First-principles data

PBE0-1/3 gives InAl2NP2 (space group Imm2) (-1.5% biaxial strain in the (001) plane) a calculated minimum direct band gap of 2.975 eV. HSE06 gives BaK2HfSe3S (space group P1) a calculated minimum direct band gap of 3.834 eV. HISS gives GeSi4C5 (space group R3m) a calculated minimum direct band gap of 4.271 eV. B3PW91 predicts that NaCuC2 (space group P4/mmm) has a calculated minimum direct band gap of 2.726 eV. MS1 gives LaGeN2F (space group Cmcm) (-1.6% uniaxial deformation along [100]) a calculated minimum direct band gap of 1.859 eV. HSE06 gives NaZnAsO4 (space group I-4) (-2% uniaxial strain along [100]) a calculated minimum direct band gap of 5.243 eV. GW (G0W0@r2SCAN) gives InHCl (space group I4/mmm) (under 2 GPa pressure) a calculated minimum direct band gap of 4.253 eV. LDA predicts that AgLi2LaP2 (space group P-3m1) (-1.5% uniaxial strain along [0001]) has a calculated minimum direct band gap of 0.151 eV. PBE0 predicts that MgCN2 (space group R-3m) (+1% biaxial strain in the (11-20) plane) has a calculated minimum direct band gap of 6.631 eV. r2SCAN+D4 gives Al2NP (space group Pmn2_1) (lattice parameters set to Ga2NP values) a calculated minimum direct band gap of 0.659 eV. HSE06+D3 predicts that PH2F3 (space group Cmcm) has a calculated minimum direct band gap of 8.519 eV. HSE06 predicts that WTe2 (space group R3m) (-1.5% biaxial strain in the (0001) plane) has a calculated minimum direct band gap of 1.656 eV. HSE06+D3(BJ) predicts that Zr2SSe2Te (space group P3m1) (on the lattice of Sn2SSe2Te) has a calculated minimum direct band gap of 0.796 eV. LDA predicts that Sn3CdSSe3 (space group R3m) (remark: doubtful: the result may owe much to the strain of another method's geometry) has a calculated minimum direct band gap of 0.422 eV. HSE06 predicts that RbK2TlI4 (space group P2/m) has a calculated minimum direct band gap of 4.324 eV, a Voigt–Reuss–Hill shear modulus of 5.67 GPa, an isotropic Young's modulus in the Voigt–Reuss–Hill (VRH) scheme of 14.61 GPa, a Hill-averaged Poisson ratio of 0.288, a polycrystalline longitudinal sound velocity of 2.216 km/s and a transverse sound velocity vt of the polycrystalline aggregate of 1.210 km/s. When MgGeP2 (sphalerite, F-43m) is measured, the band gap is 2.0 eV. M11 gives chalcopyrite MgGeP2 a calculated minimum direct band gap of 5.945 eV.